First-principles data

Crystal & Symmetry & System & Functional & Remark & Result \\
\hline
trigonal In3Ga5Se8 (indium gallium selenide) & P3m1 & Sn atom occupying a Ga lattice site (site 4 of 5), 1 in 15 & DFT-LDA & doubtful & net spin magnetisation per cell 0.000 μB; maximum spin magnetic moment on a single atom 0.000 μB \\
orthorhombic Rb2ZnPo2 & Ibam & Ga atom occupying a Zn lattice site, 1 in 6 & r2SCAN meta-GGA & - & net spin magnetisation per cell 1 μB; maximum spin magnetic moment on a single atom 0.178 μB \\
thortveitite-type Y2Si2O7 & - & Hf atom occupying an Y lattice site, 1 in 6 & DFT-LDA & - & net spin magnetisation per cell 0.926 μB \\
tetragonal CsCaP (cesium calcium phosphide) & P4/nmm & neutral P interstitial, 48-atom cell & r2SCAN+D3(BJ) & - & net spin magnetisation per cell 1 μB; maximum spin magnetic moment on a single atom 0.195 μB \\
orthorhombic In2Ga2P3As & Amm2 & Ti atom occupying an In lattice site, 1 in 8 & r2SCAN meta-GGA & - & net spin magnetisation per cell 1 μB; maximum spin magnetic moment on a single atom 0.793 μB \\
tetragonal CsNiC2N2Cl & I4/mmm & neutral Cs monovacancy, 28-atom cell & HSE06 hybrid DFT & - & net spin magnetisation per cell 3 μB; maximum spin magnetic moment on a single atom 1.605 μB \\
rhombohedral CaIn2PbCl6 (calcium indium lead chloride) & R3 & neutral In interstitial, 30-atom cell & MS2 & - & net spin magnetisation per cell 1 μB; maximum spin magnetic moment on a single atom 0.298 μB \\
tetragonal Ca6RuO8 (calcium ruthenium oxide) & I4/mmm & neutral O monovacancy (5-fold site), 30-atom cell & HSE06 hybrid DFT & - & net spin magnetisation per cell 4 μB; maximum spin magnetic moment on a single atom 1.520 μB \\
AlSb (aluminum antimonide) & - & Pt atom occupying an Al lattice site, 1 in 27 & r2SCAN+rVV10 & doubtful: the moment doesn't fit the electron count, so bands are partly filled on this k-mesh & net spin magnetisation per cell 1.25 μB; maximum spin magnetic moment on a single atom 0.267 μB \\
monoclinic MgZnO2 (magnesium zinc oxide) & Pm & N atom occupying an O lattice site (site 2 of 6), 1 in 16 & GGA-PBEsol & - & net spin magnetisation per cell 0.999 μB; maximum spin magnetic moment on a single atom 0.447 μB \\
orthorhombic CsRb4I5 (cesium rubidium iodide) & Immm & Te atom occupying an I lattice site (site 1 of 3), 1 in 15 & r2SCAN meta-GGA & - & net spin magnetisation per cell 1 μB \\
tetragonal NpS2 (neptunium sulfide) & P4/nmm & Sb atom occupying a S lattice site (5-fold site), 12.5% Sb & HSE06 hybrid DFT & - & net spin magnetisation per cell 12.86 μB; maximum spin magnetic moment on a single atom 3.072 μB \\
tetragonal Zn2TiO4 (zinc titanium oxide) & P4322 & Te atom occupying a Zn lattice site (6-fold site), 1 in 8 & r2SCAN+D3(BJ)-ATM & - & net spin magnetisation per cell 2 μB; maximum spin magnetic moment on a single atom 0.672 μB \\
monoclinic La2HfO5 (lanthanum hafnium oxide) & C2/c & neutral Hf interstitial, 48-atom cell & r2SCAN+D3(BJ) & - & net spin magnetisation per cell 2 μB \\
tetragonal Cs-Rb-Mg-Bi compound CsRbMg2Bi2 & P4mm & neutral Bi monovacancy (site 2 of 2), 48-atom cell & GGA-PBEsol & doubtful & net spin magnetisation per cell 0.485 μB; maximum spin magnetic moment on a single atom 0.021 μB \\
rhombohedral In2AlN3 (indium aluminum nitride) & R3 & neutral Al monovacancy (site 2 of 2), 24-atom cell & HLE16 & - & net spin magnetisation per cell 3.005 μB; maximum spin magnetic moment on a single atom 0.701 μB \\
orthorhombic MgCrGaS4 (magnesium chromium gallium sulfide) & Imma & Sb atom occupying a S lattice site (next to 1 Cr, 2 Ga and 1 Mg), 1 in 16 & N12 & doubtful: the moment doesn't fit the electron count, so bands are partly filled on this k-mesh & net spin magnetisation per cell 11.67 μB; maximum spin magnetic moment on a single atom 2.797 μB \\
orthorhombic KHS & Pmc21 & P atom occupying a S lattice site (site 2 of 2), 1 in 8 & DFT-LDA & - & net spin magnetisation per cell 1 μB \\
4H-PbI2 & P63mc & Bi atom occupying a Pb lattice site, 25% Bi & GGA-PBEsol & doubtful & net spin magnetisation per cell 0.152 μB; maximum spin magnetic moment on a single atom 0.061 μB \\
monoclinic K2CdPbO4 (potassium cadmium lead oxide) & P2/m & neutral Pb monovacancy, 32-atom cell & GGA-PBEsol & - & net spin magnetisation per cell 4 μB; maximum spin magnetic moment on a single atom 0.590 μB \\
W2MoVTe8 & P3m1 & Sb substituting for Te (site 3 of 8), 1 in 24 & rVV10 & doubtful: the moment doesn't fit the electron count, so bands are partly filled on this k-mesh & net spin magnetisation per cell 2.875 μB; maximum spin magnetic moment on a single atom 0.975 μB \\
tetragonal NiTa2O6 (nickel tantalum oxide) & P42/mnm & Si atom occupying a Ni lattice site, 1 in 4 & SOGGA & - & net spin magnetisation per cell 3.999 μB; maximum spin magnetic moment on a single atom 1.302 μB \\
Ga3AlP2As2 & Cmm2 & neutral Al-on-As antisite, 32-atom cell & mBEEF & doubtful: the moment doesn't fit the electron count, so bands are partly filled on this k-mesh & net spin magnetisation per cell 1.232 μB; maximum spin magnetic moment on a single atom 0.099 μB \\
pyrochlore Sc2Mn2O7 & - & Bi atom occupying a Mn lattice site, 1 in 8 & r2SCAN meta-GGA & - & net spin magnetisation per cell 20 μB; maximum spin magnetic moment on a single atom 2.716 μB \\
M-YTaO4 & C2/c & Fe substituting for Ta, 1 in 4 & PBEsol+SOC & - & net spin magnetisation per cell 2.998 μB; maximum spin magnetic moment on a single atom 2.140 μB; max. abs. orbital moment on a single atom 0.007 μB \\
rock salt PbTe & - & Ta atom occupying a Pb lattice site, 1 in 16 & TASK & - & net spin magnetisation per cell 2.998 μB; maximum spin magnetic moment on a single atom 2.044 μB \\
trigonal Na2SO3 & P-3 & neutral Na monovacancy (site 3 of 3), 36-atom cell & GGA-PBEsol & - & net spin magnetisation per cell 1 μB; maximum spin magnetic moment on a single atom 0.121 μB \\
tetragonal AgGaS2 & - & Fe atom occupying a Ga lattice site, 1 in 8 & DFT-LDA & - & net spin magnetisation per cell 4.997 μB; maximum spin magnetic moment on a single atom 3.298 μB \\
monoclinic In6P5As & Pm & Si atom occupying a P lattice site (site 2 of 5), 1 in 10 & r2SCAN meta-GGA & doubtful & net spin magnetisation per cell 0.331 μB; maximum spin magnetic moment on a single atom 0.067 μB \\
hexagonal SiO2 & P6322 & Fe atom occupying a Si lattice site, 1 in 12 & GGA-PBEsol & - & net spin magnetisation per cell 3.998 μB; maximum spin magnetic moment on a single atom 3.132 μB \\
orthorhombic Cu2CdSiS4 & Pmn21 & Mn atom occupying a Si lattice site, 1 in 4 & GGA-PBEsol & - & net spin magnetisation per cell 3 μB; maximum spin magnetic moment on a single atom 2.876 μB \\
monoclinic CaHfSiO5 & C2/c & Lu atom occupying a Ca lattice site, 25% Lu & rev-vdW-DF2 & doubtful & net spin magnetisation per cell 0.000 μB; maximum spin magnetic moment on a single atom 0.000 μB \\